Calculated properties

* NbCrMo (space group Imma): PET-OMat-S (machine-learned potential) incompressibility 213 GPa
* Ti2NbAl3 (space group P-3m1): GGA-PBEsol incompressibility 124 GPa
* Pd3Se (space group Cmcm): GGA-PBEsol incompressibility 134 GPa
* Nb5Mo (space group P4/mmm): GGA-PBEsol incompressibility 196 GPa
* KTlTe2 (space group I4/mcm): vdW-DF3-opt1 incompressibility 21 GPa
* Ca4Bi3SbSe8F4 (space group I4mm): SevenNet-l3i5+D3(BJ) (machine-learned potential) incompressibility 57 GPa
* Ir3Co2 (space group R-3m): PET-OMat-S (machine-learned potential) incompressibility 244 GPa
* Mo4Cr (space group I4/m): GGA-PBEsol incompressibility 277 GPa
* HfTiB4 (space group I-4m2): GGA-PBEsol incompressibility 265 GPa
* MgAc2O4 (space group I4/mmm): GGA-PBEsol incompressibility 141 GPa
* Mo2Zn (space group P-3m1): PET-MAD-S 1.6 (machine-learned potential) incompressibility 206 GPa
* BaSrPtZn (space group R3m): SevenNet-0 (machine-learned potential) incompressibility 17 GPa
* Sr6ZrO8 (space group Fm-3m): r²SCAN incompressibility 93 GPa
* Zr5MoRh4 (space group P4/mmm): PET-OMAD-S (machine-learned potential) incompressibility 160 GPa
* AsPN2F4 (space group Cm): PBEsol+D3(BJ) incompressibility 21 GPa
* Fe3CoNi6 (space group P2_1/m): MEAM (force field) incompressibility 181 GPa